## amorphous 73ZnO-21.2GeO2-5.8Al2O3 (mol%)
DFT-r2SCAN results
remark: a learned potential made the glass
static dielectric constant: 11.3

## a-Si0.81Mg0.19O0.417N0.929
r2SCAN with HSE06's shift results
remark: a learned potential made the glass
theoretical Tauc gap: 4.99 eV
refractive index at 633 nm: 1.888

## amorphous 50Al2O3-38.7HfO2-11.3Sc2O3 (mol%)
r2SCAN with HSE06's shift results
remark: a learned potential made the glass
theoretical Tauc gap: 5.74 eV
refractive index at 633 nm: 1.867

## amorphous Al56La30Hf14 oxynitride with 13% N
DFT-r2SCAN results
remark: a learned potential made the glass
static dielectric constant: 14.9

## amorphous 56.2In2O3-43.8MgO (mol%)
DFT-r2SCAN results
remark: a learned potential made the glass
static dielectric constant: 14.7

## a-As25Se44S24Te7
DFT-r2SCAN results
remark: a learned potential made the glass
static dielectric constant: 10.0

## amorphous 45.2ZrO2-15.5La2O3-13.5Y2O3-25.8HfO2 (mol%)
r2SCAN with HSE06's shift results
remark: a learned potential made the glass
theoretical Tauc gap: 5.35 eV
refractive index at 633 nm: 2.100

## amorphous 72.9SnO2-10.5Ga2O3-16.6ZrO2 (mol%)
r2SCAN with HSE06's shift results
remark: a learned potential made the glass
theoretical Tauc gap: 2.92 eV
refractive index at 633 nm: 2.051

## a-Si0.58Al0.42O0.632N0.772
r2SCAN with HSE06's shift results
remark: a learned potential made the glass
theoretical Tauc gap: 5.03 eV
refractive index at 633 nm: 1.847

## amorphous Si79Ta21 oxynitride with 21% N
a learned potential results
density: 3.550 g/cm³
number density: 69.08 atoms/nm³
mean coordination of the cations: 4.199

## amorphous Ti43Zr29Hf28 oxide
r2SCAN+rVV10 results
remark: a learned potential made the glass
density: 5.987 g/cm³
Young's modulus: 133 GPa
mean coordination of the cations: 6.19
mean bond length: 2.054 Å
formation energy: -3.52 eV/atom

## amorphous 87HfO2-13TiO2 (mol%)
r2SCAN+rVV10 results
remark: a learned potential made the glass
density: 8.827 g/cm³
Young's modulus: 148 GPa
mean coordination of the cations: 6.32
mean bond length: 2.090 Å
formation energy: -3.68 eV/atom

## amorphous 57.8Al2O3-25.7Y2O3-16.5SiO2 (mol%)
r2SCAN with HSE06's shift results
remark: a learned potential made the glass
theoretical Tauc gap: 6.01 eV
refractive index at 633 nm: 1.739

## a-Si0.92B0.08O0.621N0.893
r2SCAN with HSE06's shift results
remark: a learned potential made the glass
theoretical Tauc gap: 4.69 eV
refractive index at 633 nm: 1.825

## amorphous Hf87Y13 oxynitride with 24% N
r2SCAN with HSE06's shift results
remark: a learned potential made the glass
theoretical Tauc gap: 3.69 eV
refractive index at 633 nm: 2.277

## amorphous 77Nb2O5-23Al2O3 (mol%)
r2SCAN with HSE06's shift results
remark: a learned potential made the glass
theoretical Tauc gap: 4.27 eV
refractive index at 633 nm: 2.033

## amorphous As37Sb17Ge6Se22Te18
DFT-HSE06 results
remark: a learned potential made the glass
theoretical gap without tail states: 1.53 eV

## a-As35Sb25S24Se16
r2SCAN+rVV10 results
remark: a learned potential made the glass
density: 4.569 g/cm³
Young's modulus: 21.5 GPa
mean coordination: 2.63
mean bond length: 2.521 Å
formation energy: -0.0528 eV/atom

## amorphous 35.1In2O3-33.8ZnO-17.6SnO2-13.5MgO (mol%)
DFT-r2SCAN results
remark: a learned potential made the glass
static dielectric constant: 13.9

## a-B59N8H33 (1.968 g/cc)
r2SCAN+rVV10 results
remark: a learned potential made the glass
Young's modulus: 194 GPa
mean coordination: 5.62
mean bond length: 1.747 Å
formation energy: -0.0762 eV/atom
pressure: 7.4 GPa

## amorphous 48TiO2-29ZrO2-23SiO2 (mol%)
r2SCAN+rVV10 results
remark: a learned potential made the glass
density: 3.862 g/cm³
Young's modulus: 97.6 GPa
mean coordination of the cations: 5.28
mean bond length: 1.931 Å
formation energy: -3.29 eV/atom

## amorphous Fe57B35Ta8
DFT-r2SCAN results
remark: a learned potential made the glass
density: 8.358 g/cm³
mean coordination: 11.7
mean bond length: 2.412 Å
formation energy: -0.0584 eV/atom

## amorphous 69SiO2-14.9B2O3-16.1SrO (mol%)
r2SCAN+rVV10 results
remark: a learned potential made the glass
density: 2.548 g/cm³
Young's modulus: 53.5 GPa
mean coordination of the cations: 4.13
mean bond length: 1.795 Å
formation energy: -2.92 eV/atom

## amorphous 59La2O3-41Nb2O5 (mol%)
r2SCAN with HSE06's shift results
remark: a learned potential made the glass
theoretical Tauc gap: 4.72 eV
refractive index at 633 nm: 2.080